Simulation summary

Q: What does HSE06+D3(BJ) give for NbSn2S6 in R-3?
A: The lowest Γ-point phonon frequency excluding acoustic modes (imaginary reported as negative) is -80.26 cm-1.

Q: What does MACE-MPA-0 (machine-learned potential) give for ZrIr7 in Fm-3m (remark: without LO-TO splitting)?
A: The maximum zone-center phonon frequency (no LO-TO splitting) is 213 cm-1.

Task: estimate the SevenNet-0 (machine-learned potential) result for In3GaSbAs3 in Amm2 ((100) in-plane biaxial strain of +3.6%).
Answer: E_strain 16.48 meV/atom and average in-plane stress (tensile positive) 2.408 GPa

Task: estimate the vdW-DF-cx result for Cd5Cu in Pmmm.
Answer: mean density of states in a window of roughly ±0.2 eV centred on E_F 0.291 states/eV per atom

Q: What does HSE give for CaIn4BiSb in Cm (remark: doubtful: it relaxed to a cell whose proportions differ from the given one's by over 8%)?
A: The volume is 28.3 Å3/atom.

Task: estimate the r²SCAN+rVV10 result for In4SbPBi2 in I-4 ((001) in-plane biaxial strain of +1%).
Answer: volume 33.8 Å3/atom

Task: estimate the HSE result for Fe4Sn3 in I4/mmm.
Answer: magnetization M 1.67 μ_B/atom

Q: What does PET-MAD-S 1.6 (machine-learned potential) give for Li3LuAs2 in P-3m1?
A: The volume is 16.7 Å3/atom.